Calculated properties

PET-OMat-S (machine-learned potential) gives TaW3S7Te [P3m1] (remark: doubtful: it includes the strain energy of another functional's geometry) an E_f of -0.7 eV/atom.
PET-MAD-S 1.6 (machine-learned potential) predicts that TaMo2S3Se3 [Cm] (remark: doubtful: it includes the strain energy of another functional's geometry) has an E_f of -0.9 eV/atom.
r2SCAN meta-GGA predicts that CsGaCdCl6 [P312] has a CBM effective mass of 0.79 m₀.
HSE06 hybrid DFT predicts that a 2D slab of SnInSbTe4 (remark: doubtful: it includes the strain energy of another functional's geometry) has an E_f of -0.2 eV/atom.
DFT (PBEsol) gives YScSe2O6F2 [Pm] (biaxially strained by +1.6% in the (010) plane) a directional harmonic mean hole mass ⟨1/mh*⟩⁻¹ of 1.975 m₀, a strain energy of 3.598 meV atom⁻¹ and an average of the two in-plane principal stresses (tension taken as positive) of 2.447 GPa.
r2SCAN meta-GGA gives PdAu [R-3m] (-3% biaxial strain in the (11-20) plane) a volume per atom of 16 Å³ per atom.
HSE06 hybrid DFT predicts that HgCN2 [P21/c] has a calculated VBM–CBM gap of 3.2 eV.
rMS-RPBEl gives CH3F [P21/c] (remark: doubtful) a directional harmonic mean hole mass ⟨1/mh*⟩⁻¹ of 3.304 m₀.
MACE-MPA-0 (machine-learned potential) predicts that Ni3Pd [Imm2] has a lowest q = 0 optical phonon frequency ν_opt (minus sign if imaginary) of 104.3 cm-1.
r2SCAN meta-GGA predicts that WAs2 [C2/m] (biaxially strained by +2.4% in the (001) plane) has a maximum first-shell bond length around arsenic of 3.020 angstrom and an out-of-plane strain normal to (001) of -1.579 %.
r2SCAN meta-GGA gives NaPbSeF [P4/nmm] a calculated VBM–CBM gap of 1.9 eV.
r2SCAN meta-GGA predicts that ZrPtSb [Pnma] (remark: doubtful: it relaxed to a cell whose proportions differ from the given one's by over 8%; without LO-TO splitting) has an ω_max(Γ) of 195 cm-1.
r2SCAN meta-GGA gives Au3Ni4Si [P4/mmm] (at 9 GPa) a volume per atom of 13 Å³ per atom.
r2SCAN meta-GGA gives RhSn [Pnma] (biaxially strained by +1.2% in the (100) plane) a maximum first-shell bond length around rhodium of 2.905 angstrom and an out-of-plane strain normal to (100) of -1.119 %.
SevenNet-l3i5 (machine-learned potential) predicts that Sc2Zr2O7 [Fd-3m] has a G_VRH of 70.64 GPa, an E_VRH of 184.6 GPa, a C11 of 309.3 GPa, a C12 of 83.49 GPa, a C44 of 51.12 GPa and a VRH Poisson's ratio of 0.306.
rSCAN gives elpasolite Cs2NaYBr6 (biaxially strained by +0.8% in the (001) plane) (remark: doubtful) a directional harmonic mean hole mass ⟨1/mh*⟩⁻¹ of 1.421 m₀.